Computed values

clean Si(001)-2x1, one subsurface Sb just under the site, reaction PH3(g) → PH2* + H* (dissociative adsorption) at the two atoms of one dimer (bare Si and bare Si), 2.36 nm² surface cell | transition-state theory on HSE06-D3(BJ)//r2SCAN+rVV10 (remark: r2SCAN+rVV10 missed its lab check on barriers; its electronic state is in doubt) | lg(r/s⁻¹) per free surface site, gas → TS, 1 Torr, 1000 °C: 4.6 | log10 of the surface reaction rate constant in s⁻¹, starting from the adsorbed state, at 400 °C: 6.6 | log10 of the surface reaction rate constant in s⁻¹, starting from the adsorbed state, at 600 °C: 7.9 | log10 of the surface reaction rate constant in s⁻¹, starting from the adsorbed state, at 800 °C: 8.8 | log10 of the surface reaction rate constant in s⁻¹, starting from the adsorbed state, at 1000 °C: 9.4